With GGA-PBE, we obtain for NiSi2 in Fm-3m a formation enthalpy of -0.3 eV per atom. When it is measured, the formation enthalpy is -87.7 kJ/mol.

Calculations on VHfCN in #123 (biaxial ε_∥ = -2%, (001) plane) with GGA-PBE (remark: doubtful) yield a net spin moment of 0.0 μ_B/atom.